Calculated properties

We ran r²SCAN+rVV10//rev-vdW-DF2 on AlH3(N(CH3)3) adsorbed on Al-terminated Al3Ti(110) precovered with 10.0 Cl per nm² (1.4 nm² surface supercell) (remark: the same calculation in rev-vdW-DF2 missed its lab check on clean surfaces; the surface itself rearranges; an adsorbed state may be short-lived; it may split as it lands; the layer has a lower arrangement that the search missed; may include a further rebuilding of the surface) and found that its adsorption energy (negative values indicate binding) is -1.45 eV and its E_ads − E_ads(clean surface), positive if weaker is 0.23 eV. When AlH3(N(CH3)3) adsorbed on Al-terminated θ-CuAl2(001) precovered with 6.2 I per nm² (1.46 nm² surface supercell) is calculated with rev-vdW-DF2 (remark: this method missed its lab check on clean surfaces; the layer rearranges into a higher form than its reference, and a lower one may exist), the adsorption energy (negative values indicate binding) is -0.99 eV and the E_ads − E_ads(clean surface), positive if weaker is 0.76 eV.